Calculated properties

With HSE06, we obtain for Co2InB2 (space group Cmmm) a transverse acoustic velocity v$_T$ in polycrystalline form of 3.006 km s⁻¹ and a Debye temperature from elastic constants of 465.8 K.
With PET-OMat-S (machine-learned potential), we obtain for AlB2-type ScB$_2$ (-0.8% isotropic strain within the (0001) plane) a total energy per atom referenced to zero strain of 2.197 meV per atom and a mean in-plane stress σ$_∥$ (positive = tensile) of -4.303 GPa.
With r2SCAN+D3(BJ), we obtain for InSe$_3$ (space group P1, #1) an average electron effective mass of 0.30 m0.
With PET-MAD-S 1.6 (machine-learned potential), we obtain for In$_3$As$_2$Sb (space group Pmn2$_1$, #31) an isotropic shear modulus μ (Hill approximation) of 22.87 GPa, a Young's modulus (Voigt–Reuss–Hill average) of 59.58 GPa, a Voigt-Reuss-Hill Poisson ratio ν$_{VRH}$ of 0.303, an estimated Vickers hardness (empirical correlation) of 3.453 GPa, an aggregate compressional wave velocity V$_P$ of 3.800 km s⁻¹ and a transverse acoustic velocity v$_T$ in polycrystalline form of 2.021 km s⁻¹.
With PBEsol, we obtain for Al5P2AsBi2 (space group C2) (remark: doubtful) an average electron effective mass of 0.30 m0.
With r²SCAN, we obtain for Co$_3$Ba$_2$S$_5$ (space group Cmmm, #65) (remark: not the ground state) a ρ of 4.222 g/cm^3, an average nearest-neighbor distance ⟨d$_{NN}$⟩ of 2.427 angstrom, a lattice parameter along the a axis of 4.540 angstrom, a b-axis lattice constant of 24.37 angstrom, a c lattice constant of 4.348 angstrom and an average distance from the Co site to its 4 nearest neighbors of 2.318 angstrom.
Calculations on CdSb$_2$ (space group Pna2$_1$, #33) with PET-OMAD-S (machine-learned potential) (remark: without LO-TO splitting) yield an ω$_{max}$(Γ) of 177 cm^-1.
Calculations on CdSe (space group I4/m, #87) with PBEsol (remark: without LO-TO splitting) yield an ω$_{max}$(Γ) of 223 cm^-1.